Computed values

r2SCAN+rVV10 gives Sn7Cd8RhSb8As8 (P1) an atomic volume of 30 Å³ per atom.